orthorhombic AlMo₂Ru (space group Ama2) | WC | calculated band-gap energy: 0.00 eV
B3 beryllium selenide, under an applied pressure of 20 GPa | HSE06 hybrid DFT | calculated band-gap energy: 3.05 eV; vs lab value: BeSe (F-43m) at ambient pressure: band gap 4.2 eV
monoclinic GaIn₃Y₄Se₂ (space group Pm), +0.8% [010] uniaxial strain | DFT-LDA | calculated band-gap energy: 0.00 eV
monoclinic W₅Mo₃ (space group C2) | HSE06 hybrid DFT | calculated band-gap energy: 0.00 eV
trigonal SiGe₂ (space group P3̄m1) | DFT (PBEsol) | calculated band-gap energy: 0.43 eV
rhombohedral CdMgO₂ (space group R3m) | B3LYP | calculated band-gap energy: 2.56 eV
cubic boron arsenide (space group F4̄3m), under an applied pressure of 12 GPa | r²SCAN+D4 | calculated band-gap energy: 1.29 eV; vs lab value: BAs (F-43m) at ambient pressure: band gap 1.8 eV (approximate value)
tetragonal CuPdAsSe (space group P4/nmm) | HSE06 hybrid DFT | calculated band-gap energy: 0.00 eV
tetragonal TiAl (titanium aluminide) (space group P4/mmm), with the lattice vectors of MnAl | mBEEF | calculated band-gap energy: 0.00 eV; vs lab value: unstrained TiAl (phase not stated): band gap 0 eV (metallic, no gap)
monoclinic CuAlS₂ (copper aluminum disulfide) (space group C2) | PBE0 | calculated band-gap energy: 3.92 eV; vs lab value: CuAlS2 (chalcopyrite, I-42d): band gap 3.5 eV (298 K)
rock-salt SrO (space group Fm-3m) | AM05 | calculated band-gap energy: 3.26 eV; vs lab value: band gap 5.7 eV
Ta2InC (space group R3m), on the lattice of Hf2InC | mBEEF | calculated band-gap energy: 0.00 eV
trigonal Nb₄S₃Se₅ (space group P3m1), -2.4% [11̄00] uniaxial strain | r²SCAN+rVV10 | calculated band-gap energy: 0.00 eV
InGa3As2Sb2 (space group Pm) | HSE06 hybrid DFT | calculated band-gap energy: 0.38 eV
rhombohedral YIn₂Sc₂N₅ (space group R3m) | mBJ | calculated band-gap energy: 2.08 eV
triclinic CdKSbBrF₅ (space group P1) | SG4 | calculated band-gap energy: 3.69 eV
tetragonal Ca₂Sr₂P₂S (space group I4/mmm) | HSE06 hybrid DFT | calculated band-gap energy: 1.59 eV
rhombohedral Ga₂In₃P₃Sb₂ (space group R3m), +1% [11̄00] uniaxial strain | HSE06 hybrid DFT | calculated band-gap energy: 0.00 eV
BeHf (space group Cmcm) | PBEsol+SOC | calculated band-gap energy: 0.00 eV
SiO2 (space group I-42d), +3% uniaxial strain along [110], other dimensions held | DFT (PBEsol) | calculated band-gap energy: 5.71 eV; vs lab value: unstrained SiO2 (phase not stated): band gap 9.0 eV (indirect)
rhombohedral KICl₂ (potassium dichloroiodate) (space group R3̄m) | HSE03 | calculated band-gap energy: 3.15 eV
tetragonal InSc₂YN (space group P4/mmm), +1.5% [110] uniaxial strain, lateral dimensions fixed | MS-B86bl | calculated band-gap energy: 0.00 eV
rhombohedral GaSF (space group R3m), under an applied pressure of 4 GPa | r²SCAN+D3(BJ) | calculated band-gap energy: 4.01 eV
monoclinic ZrSe₃ (zirconium triselenide) (space group P2₁/m) | HISS | calculated band-gap energy: 1.39 eV; vs lab value: optical gap 1.25 eV (ZrSe3 type)